SnZrS₂Se₂ (space group #10), Bi_Se, 1 out of 8 | r2SCAN+D3(BJ) | average DOS within approximately ±0.4 eV of the Fermi level: 0.172 states/eV per atom
α-PbO2-type germanium oxide (100) surface (space group #60), film 8.6 angstroms in thickness | PBE+D3(BJ) (remark: doubtful: it includes the strain energy of another functional's geometry) | γ_surf: 2.14 J/m^2
VGaSr₂O₆ (space group #225), neutral Ga_V, supercell size: 40 atoms | LDA (remark: doubtful) | net μ_spin per cell: 0.002 Bohr magnetons
SnCdNa₂S₄ (001) surface (space group #121), film 16.4 angstroms in thickness | PBE (remark: doubtful: it includes the strain energy of another functional's geometry) | γ_surf: 0.66 J/m^2
AgYMg (10-10) surface (space group #189), film 19.6 angstroms in thickness | r2SCAN+SOC | calculated band gap: 0.00 eV
PdWSi (space group #62) | PBE | average DOS within approximately ±0.4 eV of the Fermi level: 0.522 states/eV per atom
ZrTe2 (space group P-3m1), neutral Zr vacancy, 27-atom cell, Zr-rich | PBE+D3(BJ) | ΔEf: 4.37 eV
1T-HfS2 (space group P-3m1), sheet, 2 layers | PBE+D3(BJ) | electron affinity: 5.20 eV
AgAlTe2 (space group Pm), Pt substituting for Ag (site 2 of 4), 1 in 8 | PBE | average DOS within approximately ±0.4 eV of the Fermi level: 0.446 states/eV per atom
elemental silicon (Si), Mn_Si, 1 out of 54 | PBE | lattice constant a: 5.478 Å | mean dopant-site bond length (CN = 4): 2.392 Å | change in cell volume per atom: 0.090 %
Cs3As5O9 (space group P31m), neutral O vacancy (2-fold site), 34-atom cell, from the pure elements | PBE | ΔEf: 3.40 eV
yttrium orthoniobate (YNbO₄) (space group #4) | PBE | harmonic mean of the directional hole effective masses: 1.982 m₀ | G_VRH: 69.89 GPa | Hill-averaged Young's modulus: 178.1 GPa